First-principles data

* Ca2GaBiAs (#11): r²SCAN+rVV10 modulus of the bismuth nuclear quadrupole coupling e²Qq/h 363 MHz, position of the highest-frequency peak in the bismuth NQR spectrum 60.2 MHz, electric field gradient Vzz at As 14.5 ×10²¹ V/m², asymmetry parameter of the electric field gradient at As 0.38, modulus of the arsenic nuclear quadrupole coupling e²Qq/h 109 MHz, position of the highest-frequency peak in the arsenic NQR spectrum 55.7 MHz
* Ba2Au3In4Ge (#115): DFT (r2SCAN) modulus of the germanium nuclear quadrupole coupling e²Qq/h 49.7 MHz, position of the highest-frequency peak in the germanium NQR spectrum 8.29 MHz
* TiCu6Zn (#12): DFT (r2SCAN) modulus of the zinc nuclear quadrupole coupling e²Qq/h 5.30 MHz, position of the highest-frequency peak in the zinc NQR spectrum 1.47 MHz
* Ca2Cu3Si (#166): DFT (r2SCAN) modulus of the copper nuclear quadrupole coupling e²Qq/h 13.8 MHz, position of the highest-frequency peak in the copper NQR spectrum 6.89 MHz, electric field gradient Vzz at Si 3.03 ×10²¹ V/m², asymmetry parameter of the electric field gradient at Si 0.00
* MnZnB (#63): DFT (r2SCAN) modulus of the zinc nuclear quadrupole coupling e²Qq/h 9.49 MHz, position of the highest-frequency peak in the zinc NQR spectrum 2.84 MHz, electric field gradient Vzz at B -0.53 ×10²¹ V/m², asymmetry parameter of the electric field gradient at B 0.32, modulus of the boron nuclear quadrupole coupling e²Qq/h 0.524 MHz, position of the highest-frequency peak in the boron NQR spectrum 0.266 MHz
* La2NiIr4As3 (P-4m2): DFT (r2SCAN) modulus of the nickel nuclear quadrupole coupling e²Qq/h 3.78 MHz, position of the highest-frequency peak in the nickel NQR spectrum 1.89 MHz
* RbSrSb (#62): r²SCAN+rVV10 modulus of the strontium nuclear quadrupole coupling e²Qq/h 17.1 MHz, position of the highest-frequency peak in the strontium NQR spectrum 2.81 MHz, electric field gradient Vzz at Sb 2.20 ×10²¹ V/m², asymmetry parameter of the electric field gradient at Sb 0.13, modulus of the antimony nuclear quadrupole coupling e²Qq/h 28.9 MHz, position of the highest-frequency peak in the antimony NQR spectrum 8.65 MHz
* Ca2MgSn3Te6 (#12): r²SCAN+rVV10 modulus of the magnesium nuclear quadrupole coupling e²Qq/h 2.77 MHz, position of the highest-frequency peak in the magnesium NQR spectrum 0.828 MHz
* BaCaS2 (R-3m): r²SCAN+rVV10 modulus of the calcium nuclear quadrupole coupling e²Qq/h 0.726 MHz, position of the highest-frequency peak in the calcium NQR spectrum 0.156 MHz, electric field gradient Vzz at S -0.31 ×10²¹ V/m², asymmetry parameter of the electric field gradient at S 0.00, modulus of the sulfur nuclear quadrupole coupling e²Qq/h 0.528 MHz, position of the highest-frequency peak in the sulfur NQR spectrum 0.264 MHz
* Sn(SeO3)2 (#205): DFT (r2SCAN) modulus of the oxygen nuclear quadrupole coupling e²Qq/h 8.94 MHz, position of the highest-frequency peak in the oxygen NQR spectrum 2.61 MHz
* BaPd4CuSb2 (R-3m): DFT (r2SCAN) modulus of the copper nuclear quadrupole coupling e²Qq/h 6.52 MHz, position of the highest-frequency peak in the copper NQR spectrum 3.26 MHz, electric field gradient Vzz at Sb -2.92 ×10²¹ V/m², asymmetry parameter of the electric field gradient at Sb 0.00, modulus of the antimony nuclear quadrupole coupling e²Qq/h 38.4 MHz, position of the highest-frequency peak in the antimony NQR spectrum 11.5 MHz
* Mg2Au2Al (P4/mbm): DFT (r2SCAN) modulus of the aluminum nuclear quadrupole coupling e²Qq/h 13.2 MHz, position of the highest-frequency peak in the aluminum NQR spectrum 3.97 MHz
* Ti3NiRh2Ga3 (#189): DFT (r2SCAN) modulus of the nickel nuclear quadrupole coupling e²Qq/h 6.91 MHz, position of the highest-frequency peak in the nickel NQR spectrum 3.46 MHz, electric field gradient Vzz at Rh 11.5 ×10²¹ V/m², asymmetry parameter of the electric field gradient at Rh 0.00, electric field gradient Vzz at Ga 5.55 ×10²¹ V/m², asymmetry parameter of the electric field gradient at Ga 0.34
* Rb2(N3)Br (#127): r²SCAN+rVV10 modulus of the bromine nuclear quadrupole coupling e²Qq/h 2.09 MHz, position of the highest-frequency peak in the bromine NQR spectrum 1.19 MHz
* Mg2Ga2Al (#127): DFT (r2SCAN) modulus of the aluminum nuclear quadrupole coupling e²Qq/h 7.46 MHz, position of the highest-frequency peak in the aluminum NQR spectrum 2.24 MHz
* CaZn2Ti2O7 (#44): DFT (r2SCAN) modulus of the zinc nuclear quadrupole coupling e²Qq/h 13.7 MHz, position of the highest-frequency peak in the zinc NQR spectrum 3.66 MHz, electric field gradient Vzz at Ti -3.94 ×10²¹ V/m², asymmetry parameter of the electric field gradient at Ti 0.74, modulus of the titanium nuclear quadrupole coupling e²Qq/h 23.5 MHz, position of the highest-frequency peak in the titanium NQR spectrum 4.75 MHz